Calculated properties

Compound & Space group & Functional & Electron occupation of the 4d subshell per ruthenium atom & Centre of gravity of the occupied Ru 4d states with respect to the Fermi energy [eV] & Electron occupation of the 5s subshell per tin atom & Centre of gravity of the occupied Sn 5s states with respect to the Fermi energy [eV] & Electron occupation of the 5p subshell per tin atom & Centre of gravity of the occupied Sn 5p states with respect to the Fermi energy [eV] \\
\hline
Ca-Ru-Sn compound CaRuSn & P4/nmm & r2SCAN & 7.8 & -1.65 & 1.5 & -7.56 & 3.1 & -2.53 \\